Simulation summary

Formula, System, Functional, Result
gas-phase silylation reaction Sn(CH3)4 + Si2H6 → Sn(SiH3)(CH3)3 + SiH3CH3, -, ωB97X-D3(BJ), length of the first reactant's tin–carbon bond undergoing reaction 2.14 Å; MBO(Sn–C) for the reacting bond in the first reactant 1.02; q_Hirshfeld(Sn) in the first reactant 0.52 e; length of the reacting Si–Si bond in the second reactant 2.33 Å; order of the reacting silicon-silicon bond in the second reactant from Mayer analysis 0.95; reaction-site Si charge in the second reactant from Hirshfeld population analysis 0.2 e
transition state for the gas-phase ligand-exchange reaction Sn(C2H5)(CH3)3 + Zn(C2H5)2 → Sn(C2H5)2(CH3)2 + Zn(C2H5)(CH3), on the S = 0 spin surface, ωB97X-D3(BJ), length of the Sn-C bond being cleaved 2.57 Å; breaking-bond Sn-C MBO 0.38; length of the Zn-C bond being cleaved 2.12 Å; breaking-bond Zn-C MBO 0.59; Sn···C separation in the nascent bond 2.61 Å; Mayer bond index for the forming Sn-C bond 0.35